First-principles data

r2SCAN run on layered hexagonal (held flat) Al0.75Sc0.25N with Ga on 8.33% of the cation sites, clamped to the wurtzite phase's (0001) plane at -3% biaxial strain, one quasi-random Al32Sc12Ga4N48 cell (remark: not checked against measurements) finished: energy above the wurtzite film = 555.7 meV per formula unit
DLPNO-CCSD(T)/CBS//B3LYP-D4 plus ωB97M-V/SMD solvation with no outer waters and a literature proton hydration energy run on ligand exchange reaction [GeCl3(OH)3]²⁻ + Cl⁻ + H⁺ → [GeCl4(OH)2]²⁻ + H2O in water (remark: not checked against measurements, and ωB97M-V/SMD's mean absolute error on binding constants is 8.1 log units) finished: logarithm of the equilibrium constant (log_10 K) at 25 °C = 8.4
a collision-limit estimate on ωB97M(2)//PBE0-D3(BJ) run on gas-phase reaction InCl2(OPh) → InCl2 + OPh (remark: not checked against measurements) finished: upper bound on log10(k∞/s⁻¹) at 200 °C = -6.1, upper bound on log10(k∞/s⁻¹) at 300 °C = -1.7, upper bound on log10(k∞/s⁻¹) at 400 °C = 1.4
r2SCAN run on amorphous indium-gallium oxide (1:2 In:Ga), In atom (neighbours O at 2.05, 2.09, 2.10, 2.13 and 2.54 Å; nearest metal Ga at 3.08 Å; 5.06 Å from the defect) at an O vacancy (charge +1; the missing O was bonded to 3 Ga; nearest metals Ga at 2.0 Å, Ga at 2.1 Å, Ga at 2.4 Å, Ga at 2.8 Å and Ga at 3.3 Å) (remark: a learned potential made the glass; this form is never the stable one in HSE06) finished: s-channel spin population in the atom's projector augmented-wave sphere = 0.008 electrons, on-site p spin magnetisation within the PAW radius = 0.004 electrons, d contribution to the atomic spin moment inside the PAW sphere = 0.001 electrons
harmonic transition-state theory on optB88-vdW//rev-vdW-DF2 run on reaction SiF* → F* + Si* on Si-terminated C54-TiSi2(111) precovered with 8.8 Si per nm², surface cell area 1.36 nm² (remark: the same calculation in rev-vdW-DF2 missed its lab check on clean surfaces' barriers) finished: decadic logarithm of the forward rate coefficient in s⁻¹ at 200 °C = 2.2, decadic logarithm of the forward rate coefficient in s⁻¹ at 300 °C = 4.1, decadic logarithm of the forward rate coefficient in s⁻¹ at 400 °C = 5.4, log₁₀(k_−1/s⁻¹), reverse step, per site with θ = 1 for each reacting adsorbate, T = 300 °C = 5.0
PBEsol on HSE06 geometries run on β-Si3N4, Fe substituting for Si (Fe(Si)), charge 0, spin 2, about Cs symmetry, nucleus: N with 2 Si at 1.70 to 1.71 Å and 1 Fe at 1.86 Å, 1.86 Å from the atom with the most spin, mean of 2 alike (remark: the ground state is unsure) finished: a_iso(¹⁴N) = 5.11 MHz, ¹⁴N dipolar HFCC A_dip (A∥ = A_iso + 2A_dip) = 1.17 MHz, ¹⁴N quadrupole coupling constant e²qQ/h = -0.65 MHz, net unpaired spin inside the atomic Voronoi polyhedron = 0.195 electrons
transition-state theory on r²SCAN+rVV10 run on Ru (0001), bare, reaction [C2H5O]* + Ru(chd)(CO)3 → [C2H5O]Ru(chd)(CO)2* + CO (Ru(chd)(CO)3 = tricarbonyl(1,3-cyclohexadiene)ruthenium) at a full inhibitor layer of ethanol (bound by EtOH → C2H5O* + ½ H2; 5.7 per nm²), 1.57 nm² supercell, gas pressure 10 Pa (remark: not checked against measurements; a spectator ligand has slipped on or left its metal; from a constrained structure, not a true saddle; the top may be a constrained point on the way into the layer; with estimated vibrations) finished: common logarithm of the net per-site reaction rate in s⁻¹ at 150 °C, competition from other reactions ignored = -23.7, common logarithm of the net per-site reaction rate in s⁻¹ at 250 °C, competition from other reactions ignored = -19.9, common logarithm of the net per-site reaction rate in s⁻¹ at 350 °C, competition from other reactions ignored = -17.2
scalar-relativistic r²SCAN run on isolated neutral Mo–Lu atom pair, lowest state identified, spin-unrestricted SCF (remark: spin-contaminated, so the true ground state's may differ) finished: N_α − N_β at R = 2.2 Å = 3
r²SCAN + Boltzmann transport with a constant relaxation time run on CaNi2Si2 in I4/mmm, r2SCAN structure (remark: this method missed its lab check on Hall coefficients for a constant mean free path) finished: ordinary Hall coefficient for B ∥ a and ω_cτ ≪ 1 at 295 K (R_H < 0 for electrons) = 1.09 ×10⁻¹⁰ m³/C, R_H (ordinary, B → 0, B ∥ c, T = 295 K, negative if electron-like) = 0.432 ×10⁻¹⁰ m³/C, orientationally averaged weak-field ordinary Hall coefficient at 295 K = 0.874 ×10⁻¹⁰ m³/C
PBEsol run on cubic Al1 Co1 in Pm-3m, suspended 0.64 nm diameter [111]-oriented nanowire, 14 atoms per unit cell, composition Al7Co7 (remark: this method missed its lab check on elements' work functions) finished: workfunction ϕ = 4.54 eV
r2SCAN run on an O vacancy in amorphous Ga-Zn oxide (Ga:Zn = 5:1) (remark: a learned potential made the glass; not checked against measurements; only 4 of 32 sites gave a value; in r2SCAN it would probably ionise first at some sites) finished: standard deviation over sites of the lowest single-hop barrier (charge 0, the O about it rearrange, while its electrons stay on the same two metals) = 0.60 eV
HSE06 + Boltzmann transport with a constant mean free path run on monoclinic Nb2 Se1 in C2/m, structure optimized with r2SCAN, axes chosen so that a > c > b (remark: the same calculation in r2SCAN missed its lab check) finished: Hall carrier concentration n_H at 295 K (from the magnitude of the mean R_H) = 0.863 ×10²² cm⁻³, 295 K Hall mobility per nm of MFP = 2.79 cm2/V·s
HSE06 run on rutile TiO2 in P42/mnm, Pt on Ti's site finished: ZPL (e⁻ capture at q = +1) = 2.73 eV, Franck–Condon relaxation energy on electron trapping by the +1 charge state = 0.83 eV, mean phonon energy of the q → q − 1 electron-capture transition with q = +1 = 77 meV, Huang–Rhys factor (lower bound) for electron capture in the +1 charge state = 10.7, classical activation energy for non-radiative electron capture by a centre of charge +1 = 1.10 eV, PL peak position for radiative electron capture by the +1 charge state = 1.90 eV
r2SCAN run on w-AlN:Nd with Nd at 33.3% of cation sites, unstressed, disorder represented by a single Al32Nd16N48 quasirandom cell finished: v_L along c at constant D = 7.06 km/s
LAK run on L12 ZrPt3, r²SCAN geometry finished: specific Sharvin conductance, (001) plane = 0.106 ×10¹⁵ S/m², specific Sharvin conductance, (110) plane = 0.118 ×10¹⁵ S/m², specific Sharvin conductance, (111) plane = 0.121 ×10¹⁵ S/m²
B3LYP-D4/C-PCM run on first intermediate in the aqueous cleavage of the In-O bond of In(OH)2(H2O)-OZn(OH)(H2O)2 (a cluster model of an oxide of In, Ga, Zn or Sn, such as IGZO or ITO) by H2O2 (keeping its O-O bond), 3 further explicit waters, etchant at 1 mol/L, a path on which the metal first binds the new group; at this point: with the bond whole and a new group other than water on the metal finished: internuclear distance of the scissile In–O bond to the leaving group = 2.152 angstrom
RPBE run on orthorhombic Al6 Re1 in Cmcm (remark: not checked against measurements) finished: unbound Schottky defect formation energy per f.u. = 7.55 eV, antisite defect pair formation energy in the dilute limit, without binding energy = 3.00 eV, formation energy of an Al Frenkel pair (isolated vacancy and interstitial) = 2.47 eV, formation energy of an Re Frenkel pair (isolated vacancy and interstitial) = 3.83 eV
ωB97M-V//ωB97X-D3(BJ) run on gaseous C6H5Cl, name: chlorobenzene (remark: not checked against measurements; the ion is at best metastable) finished: EA (adiabatic, highly elongated anion geometry) = -0.36 eV, VDE (anion optimizes to a highly stretched structure) = 2.47 eV
r2SCAN run on cubic In1 P1 in F-43m, pulled along [100] under a steady isostatic pressure of 8 GPa, otherwise free to deform, stress and strain zeroed after pressurization finished: lateral strain ε_lat normal to the plane containing the load axis and [010] at 1% longitudinal tensile strain = -0.4 %, lateral strain ε_lat normal to the plane containing the load axis and [010] at 2.5% longitudinal tensile strain = -1.0 %, lateral strain ε_lat normal to the plane containing the load axis and [010] at 5% longitudinal tensile strain = -2.0 %, lateral strain ε_lat normal to the plane containing the load axis and [010] at 7.5% longitudinal tensile strain = -2.9 %, lateral strain ε_lat normal to the plane containing the load axis and [010] at 10% longitudinal tensile strain = -3.7 %, lateral strain ε_lat normal to the plane containing the load axis and [010] at 12.5% longitudinal tensile strain = -4.5 %
r²SCAN+rVV10//rev-vdW-DF2 run on the reaction CH3CH2C* → CH3CHC* + H* on Al-terminated RuAl(100) (remark: the same calculation in rev-vdW-DF2 missed its lab check) finished: E_a from the adsorbed reactant = 0.64 eV
a mean-field microkinetic model on optB88-vdW//rev-vdW-DF2 (worse than guessing on published processes) run on thermal ALD of TaSi2 on Si-terminated TaSi2(10-12) from Ta(CH3O)5, then SiHCl3, then H2, doses: 10 Pa for 2 s then 100 Pa for 10 s then 100 Pa for 10 s, with 5 s purges (remark: this model missed its lab check; growth from the precursor alone may be false; the model has no sink for the precursor's carbon, so any that stays limits growth; saturation is unsure, as dense layers rebuild the surface; no growth of TaSi2, with solid C favoured; that may be false, as this functional puts deposition too far uphill; not yet steady) finished: net growth per cycle (GPC) of Si at 100 °C = -0.012 atoms/nm², net growth per cycle (GPC) of Ta at 100 °C = 0.00 atoms/nm²
HSE06-D3(BJ)//r²SCAN+rVV10 with a CCSD(T) cluster correction run on otherwise hydrogen-covered silicon (110) surface, reaction SnH4(g) → SnH3* + H* (dissociative adsorption) at two bonded surface atoms (bare Si and bare Si), 1.25 nm² surface cell (remark: not checked against measurements) finished: adsorption energy prior to reaction, negative for binding = -0.60 eV, product energy referenced to the separated reactants = -2.77 eV
LAK ΔSCF on r²SCAN geometries run on amorphous InGaZnO4 of low density (4.75 g/cm³), In atom (neighbours O at 2.10, 2.17, 2.19 and 2.20 Å; H at 1.75 Å; nearest metal Ga at 2.95 Å; 1.75 Å from the defect) at interstitial H (charge -1; as H on metal; nearest metals In at 1.7 Å, Ga at 2.8 Å, Ga at 3.5 Å and Zn at 3.7 Å) (remark: not checked against measurements; a learned potential made the glass; usually not the lowest form at this charge; without the cell's charged background, about 0.2 eV higher per unit of positive charge) finished: E_B(In 3d) − ⟨E_B(In 3d, defect-free film)⟩ = -0.59 eV
PBE0-D3(BJ)//ωB97X-D3(BJ) run on the gas-phase dissociative ionization e⁻ + AlMe2(OCH2CF3) → AlMe2⁺ + OCH2CF3 + 2 e⁻ (remark: not checked against measurements) finished: 0 K thermochemical limit for the reaction = 11.10 eV
rev-vdW-DF2 run on reaction CN* → C* + N* on Al/Ni-terminated NiAl(110) precovered with 10.7 O per nm², surface cell area 0.94 nm² (remark: not checked against measurements; the surface itself rearranges) finished: reaction energy with each species adsorbed separately = -0.02 eV
ωB97X-D3(BJ) run on gaseous Zn(NEt2)⁻, singlet, anion of: (diethylamido)zinc finished: net Hirshfeld charge on the Zn atom = -0.36 e, total Hirshfeld charge of the N(C2H5)2 fragment = -0.64 e
RPBE//rev-vdW-DF2 run on CO* on Co(0001), surface cell area 0.85 nm² (remark: not checked against measurements) finished: mean energy of adsorption per adsorbed species at 14.1 nm⁻² (more negative = stronger binding, zero = unbound) = -0.74 eV
r2SCAN run on orthorhombic Au1 Ge1 Na1 in Imm2, crystal structure from r²SCAN, cell edges a, b, c in order of increasing length finished: ρλ along the a axis at constant λ = 12.9 ×10⁻¹⁶ Ω m², (ρ₀λ)_b, constant mean free path = 37.1 ×10⁻¹⁶ Ω m², ρλ along the c axis at constant λ = 18.9 ×10⁻¹⁶ Ω m², product of bulk resistivity and electron mean free path ρ_0λ (constant λ, conductivity averaged over directions) = 19.0 ×10⁻¹⁶ Ω m²
r²SCAN with HSE06 band edges run on zinc-blende GaP in F-43m, Fe on Ga's site, in the growth that favours it most, with chemical potentials relative to the elements of -0.09 eV for Fe and -0.25 eV for Ga (remark: an unsure finite-size correction; not checked against measurements) finished: E_f(q = -3, E_F = E_VBM) = 7.22 eV
HSE06 at r²SCAN's lattice run on m-HfO2, interstitial N (N(i)), charge +2, C1 symmetry, local vibrational mode: the highest of 2 (remark: its lab check passed, but had no case like this) finished: harmonic vibrational wavenumber = 1169 cm⁻¹
r2SCAN run on 4H-SiC, B–C complex (B(C)–C(i)), 4H polytype, charge -1, Cs symmetry, local vibrational mode: the highest of 3 found about its light atoms, shared by the defect's C and B finished: fractional contribution of the defect's boron atom to the kinetic energy of the mode = 0.56, fractional contribution of the defect's carbon atom to the kinetic energy of the mode = 0.41, angle between the c axis and the displacement of the defect B atom = 24 °
HSE06 run on adsorbed gold atom on freestanding single-layer WS2 (2H phase) under a biaxial tensile strain of 4% (remark: such values missed their lab check) finished: (0/+1) defect level above the top of the valence band = 0.34 eV, (0/+1) defect level below the bottom of the conduction band = 1.04 eV, vacuum-referenced (+1/0) charge transition level = -5.55 eV